| formula | case | method | remark | core-level Al 2p3/2 binding-energy shift (relative to the substrate's own line) [eV] | initial-state part of the Al 2p3/2 shift (relative to the substrate's own line) [eV] | final-state (screening) part of the Al 2p3/2 shift (relative to the substrate's own line) [eV] |
|---|---|---|---|---|---|---|
| bare alpha-Al2O3 (0001) | surface Al atom (bonded to 3 O, and to O of the adsorbate; 0.3 Å above the adsorbate-free surface's top heavy atom; one of 2 alike) beside intact adsorbed CoCp(CO)2, coverage 0.73 per nm² | r2SCAN ΔSCF on r2SCAN+rVV10 geometries | its lab check passed, but had no case like this | 0.05 | -0.29 | 0.34 |